{"compound": "CoRu₃Sb₉Te₃", "space_group": "R-3", "method": "r2SCAN", "lattice contribution to the thermal conductivity along a at room temperature (Boltzmann transport, r2SCAN functional) [W m-1 K-1]": 9.80, "phonon thermal conductivity along b at room temperature from r²SCAN Boltzmann transport calculations [W m-1 K-1]": 9.80, "κL,c(300 K) from DFT (r2SCAN) + phonon BTE [W m-1 K-1]": 10.52, "phonon mean free path at 50% cumulative lattice thermal conductivity at room temperature (BTE, r2SCAN) [nm]": 195.8, "isotopically pure average lattice thermal conductivity at room temperature (r2SCAN, BTE) [W m-1 K-1]": 10.21, "fractional four-phonon contribution to the inverse lifetime of heat-carrying phonons at room temperature from Boltzmann transport theory at the r2SCAN level [%]": 2.6}
{"compound": "Mg₂W₃O₈", "space_group": "Cm", "method": "r2SCAN", "lattice contribution to the thermal conductivity along a at room temperature (Boltzmann transport, r2SCAN functional) [W m-1 K-1]": 7.39, "phonon thermal conductivity along b at room temperature from r²SCAN Boltzmann transport calculations [W m-1 K-1]": 15.73, "κL,c(300 K) from DFT (r2SCAN) + phonon BTE [W m-1 K-1]": 18.48, "phonon mean free path at 50% cumulative lattice thermal conductivity at room temperature (BTE, r2SCAN) [nm]": 78.8, "isotopically pure average lattice thermal conductivity at room temperature (r2SCAN, BTE) [W m-1 K-1]": 14.20, "fractional four-phonon contribution to the inverse lifetime of heat-carrying phonons at room temperature from Boltzmann transport theory at the r2SCAN level [%]": 3.0}
{"compound": "InGaAs2", "space_group": "I-42d", "method": "r²SCAN+rVV10", "lattice contribution to the thermal conductivity along a at room temperature (Boltzmann transport, r2SCAN functional) [W m-1 K-1]": 17.28, "phonon thermal conductivity along b at room temperature from r²SCAN Boltzmann transport calculations [W m-1 K-1]": 17.28, "κL,c(300 K) from DFT (r2SCAN) + phonon BTE [W m-1 K-1]": 15.34, "phonon mean free path at 50% cumulative lattice thermal conductivity at room temperature (BTE, r2SCAN) [nm]": 279.7, "isotopically pure average lattice thermal conductivity at room temperature (r2SCAN, BTE) [W m-1 K-1]": 16.70, "fractional four-phonon contribution to the inverse lifetime of heat-carrying phonons at room temperature from Boltzmann transport theory at the r2SCAN level [%]": 10.0, "expt.": "In0.5Ga0.5As (alloy, F-43m): thermal conductivity 0.05 W/(cm K) (polycrystal, lattice part, minimum of the alloy series)"}
{"compound": "Zn₂OSe", "space_group": "I-42d", "method": "r2SCAN", "lattice contribution to the thermal conductivity along a at room temperature (Boltzmann transport, r2SCAN functional) [W m-1 K-1]": 10.84, "phonon thermal conductivity along b at room temperature from r²SCAN Boltzmann transport calculations [W m-1 K-1]": 10.84, "κL,c(300 K) from DFT (r2SCAN) + phonon BTE [W m-1 K-1]": 12.28, "phonon mean free path at 50% cumulative lattice thermal conductivity at room temperature (BTE, r2SCAN) [nm]": 93.9, "isotopically pure average lattice thermal conductivity at room temperature (r2SCAN, BTE) [W m-1 K-1]": 11.82, "fractional four-phonon contribution to the inverse lifetime of heat-carrying phonons at room temperature from Boltzmann transport theory at the r2SCAN level [%]": 9.7}
{"compound": "yttrium oxytungstate", "space_group": "P2/c", "method": "r2SCAN", "lattice contribution to the thermal conductivity along a at room temperature (Boltzmann transport, r2SCAN functional) [W m-1 K-1]": 4.37, "phonon thermal conductivity along b at room temperature from r²SCAN Boltzmann transport calculations [W m-1 K-1]": 5.70, "κL,c(300 K) from DFT (r2SCAN) + phonon BTE [W m-1 K-1]": 4.18, "phonon mean free path at 50% cumulative lattice thermal conductivity at room temperature (BTE, r2SCAN) [nm]": 41.3, "isotopically pure average lattice thermal conductivity at room temperature (r2SCAN, BTE) [W m-1 K-1]": 4.74, "fractional four-phonon contribution to the inverse lifetime of heat-carrying phonons at room temperature from Boltzmann transport theory at the r2SCAN level [%]": 3.2}
{"compound": "Mg₄ZrN₄", "space_group": "P-1", "method": "r2SCAN", "lattice contribution to the thermal conductivity along a at room temperature (Boltzmann transport, r2SCAN functional) [W m-1 K-1]": 6.41, "phonon thermal conductivity along b at room temperature from r²SCAN Boltzmann transport calculations [W m-1 K-1]": 6.74, "κL,c(300 K) from DFT (r2SCAN) + phonon BTE [W m-1 K-1]": 6.31, "phonon mean free path at 50% cumulative lattice thermal conductivity at room temperature (BTE, r2SCAN) [nm]": 54.6, "isotopically pure average lattice thermal conductivity at room temperature (r2SCAN, BTE) [W m-1 K-1]": 6.75, "4-phonon to total scattering rate ratio τ_4ph⁻¹/τ_tot⁻¹ for heat-carrying modes at room temperature (r2SCAN) [%]": 13}
{"compound": "β-gallium mononitride", "method": "r2SCAN", "lattice contribution to the thermal conductivity along a at room temperature (Boltzmann transport, r2SCAN functional) [W m-1 K-1]": 224.11, "phonon thermal conductivity along b at room temperature from r²SCAN Boltzmann transport calculations [W m-1 K-1]": 224.11, "κL,c(300 K) from DFT (r2SCAN) + phonon BTE [W m-1 K-1]": 224.11, "phonon mean free path at 50% cumulative lattice thermal conductivity at room temperature (BTE, r2SCAN) [nm]": 291.0, "isotopically pure average lattice thermal conductivity at room temperature (r2SCAN, BTE) [W m-1 K-1]": 323.23, "fractional four-phonon contribution to the inverse lifetime of heat-carrying phonons at room temperature from Boltzmann transport theory at the r2SCAN level [%]": 6.0, "expt.": "GaN (P63mc): thermal conductivity 2 W/(cm K) (single crystal, 1e+18 carriers per cm³, in the basal plane, 298 K, n-type, laser flash), thermal conductivity 200 W/(m K) (along c)"}
{"compound": "Nd₂MgSnO₆", "space_group": "P2₁/c", "method": "r2SCAN", "lattice contribution to the thermal conductivity along a at room temperature (Boltzmann transport, r2SCAN functional) [W m-1 K-1]": 5.37, "phonon thermal conductivity along b at room temperature from r²SCAN Boltzmann transport calculations [W m-1 K-1]": 4.62, "κL,c(300 K) from DFT (r2SCAN) + phonon BTE [W m-1 K-1]": 5.31, "phonon mean free path at 50% cumulative lattice thermal conductivity at room temperature (BTE, r2SCAN) [nm]": 67.1, "isotopically pure average lattice thermal conductivity at room temperature (r2SCAN, BTE) [W m-1 K-1]": 5.16, "fractional four-phonon contribution to the inverse lifetime of heat-carrying phonons at room temperature from Boltzmann transport theory at the r2SCAN level [%]": 6.0}
{"compound": "Al4GeO8", "space_group": "C2/m", "method": "r2SCAN", "lattice contribution to the thermal conductivity along a at room temperature (Boltzmann transport, r2SCAN functional) [W m-1 K-1]": 16.32, "phonon thermal conductivity along b at room temperature from r²SCAN Boltzmann transport calculations [W m-1 K-1]": 41.28, "κL,c(300 K) from DFT (r2SCAN) + phonon BTE [W m-1 K-1]": 20.19, "phonon mean free path at 50% cumulative lattice thermal conductivity at room temperature (BTE, r2SCAN) [nm]": 50.8, "isotopically pure average lattice thermal conductivity at room temperature (r2SCAN, BTE) [W m-1 K-1]": 27.30, "fractional four-phonon contribution to the inverse lifetime of heat-carrying phonons at room temperature from Boltzmann transport theory at the r2SCAN level [%]": 2.7}
{"compound": "In₇As₅S₃", "space_group": "Cm", "method": "r²SCAN+rVV10", "lattice contribution to the thermal conductivity along a at room temperature (Boltzmann transport, r2SCAN functional) [W m-1 K-1]": 7.24, "phonon thermal conductivity along b at room temperature from r²SCAN Boltzmann transport calculations [W m-1 K-1]": 6.97, "κL,c(300 K) from DFT (r2SCAN) + phonon BTE [W m-1 K-1]": 4.84, "phonon mean free path at 50% cumulative lattice thermal conductivity at room temperature (BTE, r2SCAN) [nm]": 152.9, "isotopically pure average lattice thermal conductivity at room temperature (r2SCAN, BTE) [W m-1 K-1]": 6.36, "fractional four-phonon contribution to the inverse lifetime of heat-carrying phonons at room temperature from Boltzmann transport theory at the r2SCAN level [%]": 13.6}
{"compound": "FeOCl-type titanium nitride bromide", "method": "r²SCAN+rVV10", "lattice contribution to the thermal conductivity along a at room temperature (Boltzmann transport, r2SCAN functional) [W m-1 K-1]": 17.57, "phonon thermal conductivity along b at room temperature from r²SCAN Boltzmann transport calculations [W m-1 K-1]": 11.47, "κL,c(300 K) from DFT (r2SCAN) + phonon BTE [W m-1 K-1]": 1.21, "phonon mean free path at 50% cumulative lattice thermal conductivity at room temperature (BTE, r2SCAN) [nm]": 32.0, "isotopically pure average lattice thermal conductivity at room temperature (r2SCAN, BTE) [W m-1 K-1]": 10.22, "fractional four-phonon contribution to the inverse lifetime of heat-carrying phonons at room temperature from Boltzmann transport theory at the r2SCAN level [%]": 13.0}
{"compound": "Ag2HgSiTe4", "space_group": "Pmn21", "method": "r2SCAN", "lattice contribution to the thermal conductivity along a at room temperature (Boltzmann transport, r2SCAN functional) [W m-1 K-1]": 0.55, "phonon thermal conductivity along b at room temperature from r²SCAN Boltzmann transport calculations [W m-1 K-1]": 0.42, "κL,c(300 K) from DFT (r2SCAN) + phonon BTE [W m-1 K-1]": 0.54, "phonon mean free path at 50% cumulative lattice thermal conductivity at room temperature (BTE, r2SCAN) [nm]": 52.4, "isotopically pure average lattice thermal conductivity at room temperature (r2SCAN, BTE) [W m-1 K-1]": 0.51, "fractional four-phonon contribution to the inverse lifetime of heat-carrying phonons at room temperature from Boltzmann transport theory at the r2SCAN level [%]": 30.7}
{"compound": "RbKHfTaON₃", "space_group": "Pbca", "method": "r2SCAN", "lattice contribution to the thermal conductivity along a at room temperature (Boltzmann transport, r2SCAN functional) [W m-1 K-1]": 0.89, "phonon thermal conductivity along b at room temperature from r²SCAN Boltzmann transport calculations [W m-1 K-1]": 0.77, "κL,c(300 K) from DFT (r2SCAN) + phonon BTE [W m-1 K-1]": 0.90, "phonon mean free path at 50% cumulative lattice thermal conductivity at room temperature (BTE, r2SCAN) [nm]": 2.4, "isotopically pure average lattice thermal conductivity at room temperature (r2SCAN, BTE) [W m-1 K-1]": 0.87, "fractional four-phonon contribution to the inverse lifetime of heat-carrying phonons at room temperature from Boltzmann transport theory at the r2SCAN level [%]": 27.6}
{"compound": "InGeSe₃", "space_group": "P-31m", "method": "r²SCAN+rVV10", "lattice contribution to the thermal conductivity along a at room temperature (Boltzmann transport, r2SCAN functional) [W m-1 K-1]": 4.51, "phonon thermal conductivity along b at room temperature from r²SCAN Boltzmann transport calculations [W m-1 K-1]": 4.51, "phonon mean free path at 50% cumulative lattice thermal conductivity at room temperature (BTE, r2SCAN) [nm]": 49.9, "isotopically pure average lattice thermal conductivity at room temperature (r2SCAN, BTE) [W m-1 K-1]": 3.46, "fractional four-phonon contribution to the inverse lifetime of heat-carrying phonons at room temperature from Boltzmann transport theory at the r2SCAN level [%]": 7.0, "lattice thermal conductivity along the most conductive direction at room temperature (dispersion-corrected r2SCAN) [W m-1 K-1]": 4.5}
{"compound": "lanthanum orthovanadate", "space_group": "P2₁/c", "method": "r2SCAN", "lattice contribution to the thermal conductivity along a at room temperature (Boltzmann transport, r2SCAN functional) [W m-1 K-1]": 2.63, "phonon thermal conductivity along b at room temperature from r²SCAN Boltzmann transport calculations [W m-1 K-1]": 2.13, "κL,c(300 K) from DFT (r2SCAN) + phonon BTE [W m-1 K-1]": 2.38, "phonon mean free path at 50% cumulative lattice thermal conductivity at room temperature (BTE, r2SCAN) [nm]": 10.9, "isotopically pure average lattice thermal conductivity at room temperature (r2SCAN, BTE) [W m-1 K-1]": 2.27, "fractional four-phonon contribution to the inverse lifetime of heat-carrying phonons at room temperature from Boltzmann transport theory at the r2SCAN level [%]": 9.1}
{"compound": "ZrSn₃O₈", "space_group": "P2/c", "method": "r2SCAN", "lattice contribution to the thermal conductivity along a at room temperature (Boltzmann transport, r2SCAN functional) [W m-1 K-1]": 15.49, "phonon thermal conductivity along b at room temperature from r²SCAN Boltzmann transport calculations [W m-1 K-1]": 13.07, "κL,c(300 K) from DFT (r2SCAN) + phonon BTE [W m-1 K-1]": 16.86, "phonon mean free path at 50% cumulative lattice thermal conductivity at room temperature (BTE, r2SCAN) [nm]": 71.6, "isotopically pure average lattice thermal conductivity at room temperature (r2SCAN, BTE) [W m-1 K-1]": 15.46, "fractional four-phonon contribution to the inverse lifetime of heat-carrying phonons at room temperature from Boltzmann transport theory at the r2SCAN level [%]": 3.0}
{"compound": "Be₉Sb₂SiTe₈", "space_group": "Pmm2", "method": "r²SCAN+rVV10", "lattice contribution to the thermal conductivity along a at room temperature (Boltzmann transport, r2SCAN functional) [W m-1 K-1]": 43.71, "phonon thermal conductivity along b at room temperature from r²SCAN Boltzmann transport calculations [W m-1 K-1]": 42.77, "κL,c(300 K) from DFT (r2SCAN) + phonon BTE [W m-1 K-1]": 16.52, "phonon mean free path at 50% cumulative lattice thermal conductivity at room temperature (BTE, r2SCAN) [nm]": 120.1, "isotopically pure average lattice thermal conductivity at room temperature (r2SCAN, BTE) [W m-1 K-1]": 46.67, "fractional four-phonon contribution to the inverse lifetime of heat-carrying phonons at room temperature from Boltzmann transport theory at the r2SCAN level [%]": 8.0}
{"compound": "LaSn6Ru3IrTe6", "space_group": "R-3", "method": "r2SCAN", "lattice contribution to the thermal conductivity along a at room temperature (Boltzmann transport, r2SCAN functional) [W m-1 K-1]": 0.82, "phonon thermal conductivity along b at room temperature from r²SCAN Boltzmann transport calculations [W m-1 K-1]": 0.82, "κL,c(300 K) from DFT (r2SCAN) + phonon BTE [W m-1 K-1]": 0.89, "phonon mean free path at 50% cumulative lattice thermal conductivity at room temperature (BTE, r2SCAN) [nm]": 2.9, "isotopically pure average lattice thermal conductivity at room temperature (r2SCAN, BTE) [W m-1 K-1]": 0.87, "fractional four-phonon contribution to the inverse lifetime of heat-carrying phonons at room temperature from Boltzmann transport theory at the r2SCAN level [%]": 20.0}
{"compound": "GaGe₂SbTe₆", "space_group": "P1", "method": "r²SCAN+rVV10", "lattice contribution to the thermal conductivity along a at room temperature (Boltzmann transport, r2SCAN functional) [W m-1 K-1]": 0.67, "phonon thermal conductivity along b at room temperature from r²SCAN Boltzmann transport calculations [W m-1 K-1]": 0.65, "κL,c(300 K) from DFT (r2SCAN) + phonon BTE [W m-1 K-1]": 0.57, "phonon mean free path at 50% cumulative lattice thermal conductivity at room temperature (BTE, r2SCAN) [nm]": 16.4, "isotopically pure average lattice thermal conductivity at room temperature (r2SCAN, BTE) [W m-1 K-1]": 0.64, "fractional four-phonon contribution to the inverse lifetime of heat-carrying phonons at room temperature from Boltzmann transport theory at the r2SCAN level [%]": 17.0}
{"compound": "ordered LiTa₀.₅Nb₀.₅O₃", "space_group": "R3", "method": "r2SCAN", "lattice contribution to the thermal conductivity along a at room temperature (Boltzmann transport, r2SCAN functional) [W m-1 K-1]": 4.42, "phonon thermal conductivity along b at room temperature from r²SCAN Boltzmann transport calculations [W m-1 K-1]": 4.42, "κL,c(300 K) from DFT (r2SCAN) + phonon BTE [W m-1 K-1]": 5.87, "phonon mean free path at 50% cumulative lattice thermal conductivity at room temperature (BTE, r2SCAN) [nm]": 20.5, "isotopically pure average lattice thermal conductivity at room temperature (r2SCAN, BTE) [W m-1 K-1]": 4.92, "fractional four-phonon contribution to the inverse lifetime of heat-carrying phonons at room temperature from Boltzmann transport theory at the r2SCAN level [%]": 7.0}
{"compound": "ordered AgIn₀.₅Al₀.₅O₂", "space_group": "P-3m1", "method": "r2SCAN", "lattice contribution to the thermal conductivity along a at room temperature (Boltzmann transport, r2SCAN functional) [W m-1 K-1]": 14.32, "phonon thermal conductivity along b at room temperature from r²SCAN Boltzmann transport calculations [W m-1 K-1]": 14.32, "κL,c(300 K) from DFT (r2SCAN) + phonon BTE [W m-1 K-1]": 18.08, "phonon mean free path at 50% cumulative lattice thermal conductivity at room temperature (BTE, r2SCAN) [nm]": 41.4, "isotopically pure average lattice thermal conductivity at room temperature (r2SCAN, BTE) [W m-1 K-1]": 15.70, "fractional four-phonon contribution to the inverse lifetime of heat-carrying phonons at room temperature from Boltzmann transport theory at the r2SCAN level [%]": 12.4}
{"compound": "ordered Ge₀.₅Si₀.₅", "space_group": "R-3m", "method": "r2SCAN", "lattice contribution to the thermal conductivity along a at room temperature (Boltzmann transport, r2SCAN functional) [W m-1 K-1]": 91.45, "phonon thermal conductivity along b at room temperature from r²SCAN Boltzmann transport calculations [W m-1 K-1]": 91.45, "κL,c(300 K) from DFT (r2SCAN) + phonon BTE [W m-1 K-1]": 81.32, "phonon mean free path at 50% cumulative lattice thermal conductivity at room temperature (BTE, r2SCAN) [nm]": 1080.0, "isotopically pure average lattice thermal conductivity at room temperature (r2SCAN, BTE) [W m-1 K-1]": 103.48, "fractional four-phonon contribution to the inverse lifetime of heat-carrying phonons at room temperature from Boltzmann transport theory at the r2SCAN level [%]": 6.8}
{"compound": "PtHfO₄", "space_group": "P2/c", "method": "r2SCAN", "lattice contribution to the thermal conductivity along a at room temperature (Boltzmann transport, r2SCAN functional) [W m-1 K-1]": 17.65, "phonon thermal conductivity along b at room temperature from r²SCAN Boltzmann transport calculations [W m-1 K-1]": 17.39, "κL,c(300 K) from DFT (r2SCAN) + phonon BTE [W m-1 K-1]": 22.91, "phonon mean free path at 50% cumulative lattice thermal conductivity at room temperature (BTE, r2SCAN) [nm]": 118.6, "isotopically pure average lattice thermal conductivity at room temperature (r2SCAN, BTE) [W m-1 K-1]": 19.40, "fractional four-phonon contribution to the inverse lifetime of heat-carrying phonons at room temperature from Boltzmann transport theory at the r2SCAN level [%]": 2.9}
{"compound": "X1-lutetium monosilicate", "method": "r2SCAN", "lattice contribution to the thermal conductivity along a at room temperature (Boltzmann transport, r2SCAN functional) [W m-1 K-1]": 3.00, "phonon thermal conductivity along b at room temperature from r²SCAN Boltzmann transport calculations [W m-1 K-1]": 4.70, "κL,c(300 K) from DFT (r2SCAN) + phonon BTE [W m-1 K-1]": 3.81, "phonon mean free path at 50% cumulative lattice thermal conductivity at room temperature (BTE, r2SCAN) [nm]": 45.7, "isotopically pure average lattice thermal conductivity at room temperature (r2SCAN, BTE) [W m-1 K-1]": 3.79, "fractional four-phonon contribution to the inverse lifetime of heat-carrying phonons at room temperature from Boltzmann transport theory at the r2SCAN level [%]": 8.2, "expt.": "Lu2SiO5 (monoclinic C, C2/c): thermal conductivity 5.3 W/(m K) (single crystal)"}